DFT results

Compound  System  Functional  Remark  ω_max of H (harmonic) [cm-1]  net charge on H by Bader partitioning [e]
interstitial hydrogen in amorphous indium gallium zinc oxide (In:Ga:Zn = 3:1:2)  q = -1, H–Zn = 1.62 Å, H–In = 1.93 Å, nearest O at 2.66 Å from H  r2SCAN  a learned potential made the glass; this method's wavenumbers just missed their lab check  1593  -0.44
interstitial hydrogen in amorphous indium gallium zinc oxide (In:Ga:Zn = 2:1:3)  defect charge -1, H bridging two Ga at 1.58 and 1.97 Å, H to nearest O 2.42 Å  r2SCAN  a learned potential made the glass; this method's wavenumbers just missed their lab check  1875  -0.44
O vacancy occupied by a single H atom in amorphous In-Ga-Zn-O (In:Ga:Zn = 3:2:1)  defect of charge +1, H–Ga/In/In bond distances 1.75/2.16/2.36 Å, distance from H to the closest O atom 2.44 Å  r2SCAN  a learned potential made the glass; this method's wavenumbers just missed their lab check  1204  -0.48
O vacancy occupied by a single H atom in amorphous In-Ga-Zn-O (In:Ga:Zn = 2:3:1)  defect charge +1, H bridging two Ga at 1.61 and 1.87 Å, H to nearest O 2.37 Å  r2SCAN  a learned potential made the glass; this method's wavenumbers just missed their lab check  1780  -0.47